Calculated properties

Q: What does DFT-HSE06 give for triclinic Be2Zn7As6 [#2]?
A: The calculated minimum direct band gap is 1.29 eV.

Task: estimate the DFT-HSE06 result for NaLi2Ba4AgB4S12 [Pc].
Answer: calculated minimum direct band gap 3.52 eV, crystal density 3.22 g/cm^3 and formation energy with respect to competing phases 27 meV/atom

Q: What does DFT-HSE06 give for orthorhombic CuCl2 (cupric chloride) [#61]?
A: The calculated minimum direct band gap is 2.77 eV.

Task: estimate the DFT-HSE06 result for Na2CdGeO4 [Pmn21].
Answer: calculated minimum direct band gap 3.74 eV, crystal density 4.21 g/cm^3 and formation energy with respect to competing phases -12 meV/atom

Q: What does DFT-HSE06 give for orthorhombic YTa2NbO6 [#40]?
A: The calculated minimum direct band gap is 2.12 eV and the calculated E_g (with SOC) is 2.03 eV.

Task: estimate the DFT-HSE06 result for trigonal Li6Zn2In4Ga8Se12S5 [#164].
Answer: calculated minimum direct band gap 1.46 eV and calculated E_g (with SOC) 1.44 eV

Q: What does r2SCAN+U give for Tl2Mo4O13 [P63]?
A: The calculated minimum direct band gap is 2.12 eV and the calculated E_g (with SOC) is 2.04 eV.

Task: estimate the DFT-HSE06 result for hexagonal Y2NbN3 [#194].
Answer: calculated minimum direct band gap 1.34 eV

Q: What does DFT-HSE06 give for trigonal RbNa2Sc(PO4)2 [#164]?
A: The calculated minimum direct band gap is 6.33 eV.

Q: What does DFT-HSE06 give for BeWO4 [I41/amd]?
A: The calculated minimum direct band gap is 3.85 eV, the calculated E_g (with SOC) is 3.64 eV, the crystal density is 7.99 g/cm^3 and the formation energy with respect to competing phases is 132 meV/atom.

Q: What does DFT-HSE06 give for rhombohedral As2Te2Se [#166]?
A: The calculated minimum direct band gap is 0.94 eV.

Q: What does r2SCAN0 give for hexagonal Rb2Ge4O9 [#176]?
A: The calculated minimum direct band gap is 6.30 eV, the crystal density is 4.79 g/cm^3 and the formation energy with respect to competing phases is 9 meV/atom.

Task: estimate the DFT-HSE06 result for Ru4Ga2Al2Si3 [Pcca].
Answer: calculated minimum direct band gap 0.79 eV

Q: What does DFT-r2SCAN give for Rb2HfO3 [Cmc21]?
A: The calculated minimum direct band gap is 3.54 eV.

Task: estimate the DFT-HSE06 result for monoclinic BiZn(OH)Te2·5H2O [#8].
Answer: calculated minimum direct band gap 2.00 eV

Q: What does DFT-HSE06 give for monoclinic Zn4Si10O23F2 [#5]?
A: The calculated minimum direct band gap is 5.88 eV.